Calculated properties

B_{O} in baddeleyite (ZrO2) (at the 4e position, surrounded by 3 zirconium and 1 oxygen atoms averaging 2.21 Å away) was studied in r2SCAN with HSE06 band edges (remark: such peaks were too low in GaN), where its emission peak energy for radiative hole capture in charge state +3 equals 1.23 eV.